DFT results

Sc₄CoZnGa₂ [R3̄m], neutral Zn-on-Co antisite defect (Zn_Co), 32 atoms per supercell, pure elements as reference by DFT-HSE06 (remark: doubtful: it includes the strain energy of another functional's geometry) => formation enthalpy 0.51 eV
Sc₃Hf₃MnTeSe [P6̄] by r2SCAN+rVV10 (remark: doubtful) => cell volume per atom 20.4 Å3/atom
ordered Zr₁.₅Ti₁.₅Ir [R32] by PET-OMat-S (machine-learned potential) => cell volume per atom 17.9 Å3/atom
Nb4N5 [I4/m] by AM05 (remark: doubtful: it includes the strain energy of another functional's geometry) => formation energy from the elements -1.37 eV atom⁻¹
CaRh₆As₄ [P6̄m2], neutral As monovacancy (V_As) (6-fold site), 33-atom simulation cell by r2SCAN+D3(BJ)-ATM => N(E) within ~0.4 eV of E_F 0.452 states/eV per atom
ScPtAu [I4mm] by DFT-HSE06 => formation energy from the elements -1.02 eV atom⁻¹
Ta3Ni4 [I4/mmm], (100) surface, 4.7 Å film by DFT-r2SCAN => work function φ 4.15 eV
Zr₄InC₂S [P6̄m2], (112̄0) facet, 6.7 Å thick by DFT-PBEsol => N(E) within ~0.2 eV of E_F 0.578 states/eV per atom
AgBGeO₄ [I4̄], (100) facet, 12.1 Å thick by DFT-PBEsol => electron affinity 3.98 eV
ordered YIn₀.₇₅Ga₀.₂₅Al₂ [I4/mmm] by DFT-r2SCAN => formation energy from the elements -0.44 eV atom⁻¹
AuCu₃Sn₂Bi₂ [P3m1], neutral Sn-on-Au antisite defect (Sn_Au), 32 atoms per supercell, pure elements as reference by DFT-PBEsol => formation enthalpy 0.75 eV
Ti4Rh4AsP3 [P-43m] by DFT-HSE06 => computed E_gap 1.70 eV